Simulation summary

Q: What does DFT (r2SCAN) give for La2Pd2Sn in P4/mbm?
A: The mean La Bader volume is 22.1 Å³, the mean Pd Bader volume is 24.3 Å³ and the mean Sn Bader volume is 31.2 Å³.

Q: What does DFT (r2SCAN) give for Sr₂Ag₃GaSn₄ in #115?
A: The number of electrons in occupied 4d states per Ag atom is 9.8, the centre of gravity of the occupied Ag 4d states with respect to the Fermi energy is -5.23 eV, the number of electrons in occupied 4s states per Ga atom is 1.2, the centre of gravity of the occupied Ga 4s states with respect to the Fermi energy is -6.55 eV, the number of electrons in occupied 4p states per Ga atom is 2.3 and the centre of gravity of the occupied Ga 4p states with respect to the Fermi energy is -3.64 eV.